alpha-aluminum(III) oxide (R-3c), osmium substituting for aluminum (OsAl), charge -2, spin 1/2, about C1 symmetry / DD-PBE0 on HSE06 geometries (remark: this charge is never the stable one) / net unpaired spin on all aluminum atoms combined 0.02 electrons / net unpaired spin on all oxygen atoms combined 0.26 electrons / net unpaired spin on all osmium atoms combined 0.71 electrons